DFT results

Q: What does rSCAN give for SeS5 (space group P1, #1) (remark: doubtful: it includes the strain energy of another functional's geometry)?
A: The ΔH_mix from the P3121 end members Se and S is 10.47 meV/atom.